Calculated properties

* MgRuGa in Pmmm, #47: DFT-LDA (remark: without LO-TO splitting) top optical phonon 328 cm-1